Simulation summary

crystal  space group  case  theory  result  lab value
nickel(111) surface  -  10.0 Å film  EAM (force field)  surface energy γ 1.63 J/m^2  Ni (Fm-3m): mean surface energy = 1.9 J/m² (solid-vapour, near melting point)
B20 MnSi  P213  -  DFT-PBE  magnetization M 0.49 μB/atom  saturation moment per atom = 0.2 μB (B20, spontaneous moment per Mn; helimagnetic in zero field)
WTe2  -  I substituting for Te in a sheet, 1 in 24  DFT-PBEsol  lattice constant a 3.479 Å; thickness excluding van der Waals radii 3.798 Å; relative variation of the area per atom -0.522 %  -
cubic AsCa6N2Sb  Fm-3m  -  DFT-PBE  direction-averaged hole mass mh (harmonic mean) 0.186 m_e; Hill-averaged shear modulus GH 50.46 GPa; isotropic Young's modulus in the Voigt–Reuss–Hill (VRH) scheme 117.8 GPa; ω_max(Γ) of the simulation cell 429.5 cm^-1; mixing enthalpy with respect to Pm-3m Ca3NSb and Pm-3m Ca3NAs 4.586 meV/atom  -